SiI2 adsorbed on the Si-terminated (112) surface of tetragonal MoSi2
functional: detailed balance with unit sticking on optB88-vdW//rev-vdW-DF2
remark: the same calculation in rev-vdW-DF2 missed its lab check on binding energies; a pose with a barely broken bond is lower; some starts fell apart, so it may be short-lived
log10(kd/s⁻¹) for desorption at 200 °C: -6.8
log10(kd/s⁻¹) for desorption at 300 °C: -2.6
log10(kd/s⁻¹) for desorption at 400 °C: 0.3

ZnF2 adsorbate on Ru(0001)
functional: detailed balance with unit sticking on rev-vdW-DF2
remark: this method missed its lab check on binding energies
log10(kd/s⁻¹) for desorption at 200 °C: -3.3
log10(kd/s⁻¹) for desorption at 300 °C: -0.1
log10(kd/s⁻¹) for desorption at 400 °C: 2.2

AlH(CH3)2 adsorbed on Al-terminated Al3Ti(110)
functional: detailed balance with unit sticking on r²SCAN+rVV10//rev-vdW-DF2
remark: the same calculation in rev-vdW-DF2 missed its lab check on binding energies; some starts fell apart, so it may be short-lived
log10(kd/s⁻¹) for desorption at 200 °C: 0.5
log10(kd/s⁻¹) for desorption at 300 °C: 3.4
log10(kd/s⁻¹) for desorption at 400 °C: 5.5

Ir(CH2CHCHCH2)Cp adsorbed on Ir(111)
functional: detailed balance with unit sticking on r²SCAN+rVV10//rev-vdW-DF2
remark: the same calculation in rev-vdW-DF2 missed its lab check on binding energies
log10(kd/s⁻¹) for desorption at 200 °C: 3.9
log10(kd/s⁻¹) for desorption at 300 °C: 6.4
log10(kd/s⁻¹) for desorption at 400 °C: 8.0

MoF6 adsorbed on Mo(110)
functional: detailed balance with unit sticking on RPBE//rev-vdW-DF2
remark: the same calculation in rev-vdW-DF2 missed its lab check on binding energies; an adsorbed state has a lower form, perhaps behind a barrier
log10(kd/s⁻¹) for desorption at 200 °C: 0.3
log10(kd/s⁻¹) for desorption at 300 °C: 2.9
log10(kd/s⁻¹) for desorption at 400 °C: 4.6

adsorbed SiBr3CH3 on the silicon-terminated (210) surface of TiSi (indexed with b < c < a)
functional: detailed balance with unit sticking on rev-vdW-DF2
remark: this method missed its lab check on binding energies
log10(kd/s⁻¹) for desorption at 200 °C: 9.1
log10(kd/s⁻¹) for desorption at 300 °C: 10.3
log10(kd/s⁻¹) for desorption at 400 °C: 11.2

HN(CH3)2 adsorbed on Si-terminated C54-TiSi2(111)
functional: detailed balance with unit sticking on optB88-vdW//rev-vdW-DF2
remark: the same calculation in rev-vdW-DF2 missed its lab check on binding energies
log10(kd/s⁻¹) for desorption at 200 °C: 7.0
log10(kd/s⁻¹) for desorption at 300 °C: 8.6
log10(kd/s⁻¹) for desorption at 400 °C: 9.7

SiH2I2 adsorbed on Si-terminated NiSi2(111)
functional: detailed balance with unit sticking on optB88-vdW//rev-vdW-DF2
remark: the same calculation in rev-vdW-DF2 missed its lab check on binding energies
log10(kd/s⁻¹) for desorption at 200 °C: 10.5
log10(kd/s⁻¹) for desorption at 300 °C: 11.5
log10(kd/s⁻¹) for desorption at 400 °C: 12.2

Co(Me-amd)2 adsorbed on Al/Co-terminated CoAl(110), Me-amd: N,N'-dimethylacetamidinate
functional: detailed balance with unit sticking on r²SCAN+rVV10//rev-vdW-DF2
remark: the same calculation in rev-vdW-DF2 missed its lab check on binding energies; may be bound too weakly, as this method favours another spin; the slab's lower magnetic state isn't used
log10(kd/s⁻¹) for desorption at 200 °C: -16.3
log10(kd/s⁻¹) for desorption at 300 °C: -9.2
log10(kd/s⁻¹) for desorption at 400 °C: -4.3

CH3(ads) on CoSi2(111) with Si termination
functional: detailed balance with unit sticking on RPBE//rev-vdW-DF2
remark: the same calculation in rev-vdW-DF2 missed its lab check on binding energies
log10(kd/s⁻¹) for desorption at 200 °C: -2.5
log10(kd/s⁻¹) for desorption at 300 °C: 0.7
log10(kd/s⁻¹) for desorption at 400 °C: 3.0

Al(CH3CH(CH2)CH3)2(N(CH3)2) adsorbed on Al-terminated Al3Ta(110)
functional: detailed balance with unit sticking on rev-vdW-DF2
remark: this method missed its lab check on binding energies
log10(kd/s⁻¹) for desorption at 200 °C: -1.8
log10(kd/s⁻¹) for desorption at 300 °C: 2.0
log10(kd/s⁻¹) for desorption at 400 °C: 4.6

RhF4* on the Si-terminated RhSi(011) surface (MnP structure type, axes b < a < c)
functional: detailed balance with unit sticking on r²SCAN+rVV10//rev-vdW-DF2
remark: the same calculation in rev-vdW-DF2 missed its lab check on binding energies
log10(kd/s⁻¹) for desorption at 200 °C: -49.0
log10(kd/s⁻¹) for desorption at 300 °C: -37.4
log10(kd/s⁻¹) for desorption at 400 °C: -29.2

Co(CH2CHCH2)(CO)3 adsorbed on Co/Si-terminated CoSi(100)
functional: detailed balance with unit sticking on optB88-vdW//rev-vdW-DF2
remark: the same calculation in rev-vdW-DF2 missed its lab check on binding energies; some starts fell apart, so it may be short-lived
log10(kd/s⁻¹) for desorption at 200 °C: -0.7
log10(kd/s⁻¹) for desorption at 300 °C: 2.9
log10(kd/s⁻¹) for desorption at 400 °C: 5.3

cyclo[CH(CH2CH3)CH2CH2CH2CH2] adsorbed on Al-terminated RuAl(100)
functional: detailed balance with unit sticking on rev-vdW-DF2
remark: this method missed its lab check on binding energies
log10(kd/s⁻¹) for desorption at 200 °C: 11.0
log10(kd/s⁻¹) for desorption at 300 °C: 11.9
log10(kd/s⁻¹) for desorption at 400 °C: 12.5

N2O adsorbate on Cu(111)
functional: detailed balance with unit sticking on r²SCAN+rVV10//rev-vdW-DF2
remark: the same calculation in rev-vdW-DF2 missed its lab check on binding energies
log10(kd/s⁻¹) for desorption at 200 °C: 12.1
log10(kd/s⁻¹) for desorption at 300 °C: 12.3
log10(kd/s⁻¹) for desorption at 400 °C: 12.5

AlCl3/γ-TiAl(110) (Al-terminated)
functional: detailed balance with unit sticking on r²SCAN+rVV10//rev-vdW-DF2
remark: the same calculation in rev-vdW-DF2 missed its lab check on binding energies; the slab's lower magnetic state isn't used
log10(kd/s⁻¹) for desorption at 200 °C: -5.4
log10(kd/s⁻¹) for desorption at 300 °C: -1.6
log10(kd/s⁻¹) for desorption at 400 °C: 1.0

ScCp2Cl adsorbed on Sc/Si-terminated ScSi(010) (axes c < a < b)
functional: detailed balance with unit sticking on rev-vdW-DF2
remark: this method missed its lab check on binding energies
log10(kd/s⁻¹) for desorption at 200 °C: -7.5
log10(kd/s⁻¹) for desorption at 300 °C: -3.0
log10(kd/s⁻¹) for desorption at 400 °C: 0.1

CH3NC(CH3)NCH2 adsorbed on Rh(111)
functional: detailed balance with unit sticking on optB88-vdW//rev-vdW-DF2
remark: the same calculation in rev-vdW-DF2 missed its lab check on binding energies
log10(kd/s⁻¹) for desorption at 200 °C: -12.2
log10(kd/s⁻¹) for desorption at 300 °C: -6.8
log10(kd/s⁻¹) for desorption at 400 °C: -3.1

Cu(Me-amd) adsorbed on Al-terminated θ-CuAl2(001), Me-amd: N,N'-dimethylacetamidinate
functional: detailed balance with unit sticking on RPBE//rev-vdW-DF2
remark: the same calculation in rev-vdW-DF2 missed its lab check on binding energies; some starts fell apart, so it may be short-lived
log10(kd/s⁻¹) for desorption at 200 °C: -15.6
log10(kd/s⁻¹) for desorption at 300 °C: -9.5
log10(kd/s⁻¹) for desorption at 400 °C: -5.3

Al(C2H5)Cl2 adsorbed on the Al/Rh-terminated RhAl(110) surface
functional: detailed balance with unit sticking on r²SCAN+rVV10//rev-vdW-DF2
remark: the same calculation in rev-vdW-DF2 missed its lab check on binding energies
log10(kd/s⁻¹) for desorption at 200 °C: -5.6
log10(kd/s⁻¹) for desorption at 300 °C: -1.6
log10(kd/s⁻¹) for desorption at 400 °C: 1.1

HN(CH3)2 adsorbed on Si-terminated tetragonal WSi2(112)
functional: detailed balance with unit sticking on RPBE//rev-vdW-DF2
remark: the same calculation in rev-vdW-DF2 missed its lab check on binding energies
log10(kd/s⁻¹) for desorption at 200 °C: 10.6
log10(kd/s⁻¹) for desorption at 300 °C: 11.6
log10(kd/s⁻¹) for desorption at 400 °C: 12.4

adsorbed CH3CH(CH3)CH3 species on the N-terminated (10-11) facet of ε-phase TaN
functional: detailed balance with unit sticking on optB88-vdW//rev-vdW-DF2
remark: the same calculation in rev-vdW-DF2 missed its lab check on binding energies
log10(kd/s⁻¹) for desorption at 200 °C: 8.3
log10(kd/s⁻¹) for desorption at 300 °C: 9.6
log10(kd/s⁻¹) for desorption at 400 °C: 10.5

Co(EtCp)2 adsorbed on Co(0001)
functional: detailed balance with unit sticking on rev-vdW-DF2
remark: this method missed its lab check on binding energies
log10(kd/s⁻¹) for desorption at 200 °C: 0.3
log10(kd/s⁻¹) for desorption at 300 °C: 3.6
log10(kd/s⁻¹) for desorption at 400 °C: 5.9

N2H4 adsorbed on W(110)
functional: detailed balance with unit sticking on rev-vdW-DF2
remark: this method missed its lab check on binding energies
log10(kd/s⁻¹) for desorption at 200 °C: -1.6
log10(kd/s⁻¹) for desorption at 300 °C: 1.6
log10(kd/s⁻¹) for desorption at 400 °C: 3.9